Σ13 (111) twist grain boundary in fcc Ir / PBEsol + Landauer transport (remark: the same calculation in r2SCAN missed its lab check) / specific resistance: 0.409 fΩ m² / mean electron reflection probability: 43.9 % / Landauer conductance per area: 1.074 ×10¹⁵ S/m²
bcc W(110)/W(110) interface with 7 × 10¹⁴ S atoms/cm² between the two sides, listed in order from bottom to top, close-packed rows aligned in plane / PBEsol + spin-orbit coupling + Landauer transport (remark: the same calculation in r2SCAN missed its lab check on sharp joins of pure metals; an idealized interface) / specific resistance: 1.72 fΩ m² / mean electron reflection probability: 56.2 % / Landauer conductance per area: 0.3273 ×10¹⁵ S/m²